sapphire (Al2O3), P-on-Al substitution (P_Al), in the q = 0 charge state | DFT-r2SCAN | avg. Bader charge (2 Al sites, 3.7 Å from defect center) 2.51 e
wurtzite AlN, N vacancy (V_N), charge -1, atom: Al with 3 N at 1.90 to 1.94 Å, 1.9 Å from the defect | DFT-r2SCAN (remark: the ground state's spin is unsure; leaves out electrons in basins with no nucleus) | ground-state partial charge on aluminum from Bader analysis 1.51 e | change in Al Bader charge relative to the perfect crystal -0.89 e
clean NiAl(110) slab, Al atom (bonded to 3 Cl, and to Ni of the surface) of intact adsorbed AlCl3, adsorbed at an areal density of 1.08/nm² | r²SCAN on r²SCAN+rVV10 geometries | Bader effective charge of aluminum in the ground state 2.23 e | q_Bader(Al) with the core hole (hole charge included) 1.64 e | change in adsorbate Bader electron population from the ground state to the core-hole state (overestimates electron transfer) 1.27